Computed values

## In2GaAlN4 (space group P3m1), at 12 GPa
GFN1-xTB (tight binding) results
volume: 13 Å³ per atom

## CuZn4 (space group C2/m)
MACE-MPA-0 (machine-learned potential) results
energy of formation: 0.0 eV per atom

## Au3In2Sn (space group C2/m)
PET-OMAD-S (machine-learned potential) results
lowest optical phonon at the zone centre (negative if imaginary): -27.81 cm⁻¹

## GeSi2O6 (space group C222), uniaxial [001] strain of -0.5%
GGA-PBE results
computed smallest direct gap: 4.563 eV